{"compound": "HgZn5S3Se3", "space_group": "Pmm2", "system": "N substituting for S (site 2 of 3), 1 in 6", "method": "HSE06", "calculated maximum gap around the Fermi energy [eV]": 1.782, "calculated energy separation between the highest filled and lowest empty states [eV]": 0.000}
{"compound": "KICl2", "space_group": "C2/c", "system": "neutral K interstitial, 32-atom cell", "method": "HSE06", "calculated maximum gap around the Fermi energy [eV]": 2.058, "M_tot per cell [μB]": 1, "largest on-site spin moment [μB]": 0.172}
{"compound": "H2Cd2SO6", "space_group": "C2/c, #15", "system": "gallium on the cadmium site, 1/8 substitution", "method": "PBEsol", "calculated maximum gap around the Fermi energy [eV]": 2.514, "calculated energy separation between the highest filled and lowest empty states [eV]": 0.000}
{"compound": "RbC2N2I3", "space_group": "Pmmn", "method": "r²SCAN+rVV10", "calculated maximum gap around the Fermi energy [eV]": 3.328, "calculated energy separation between the highest filled and lowest empty states [eV]": 3.328}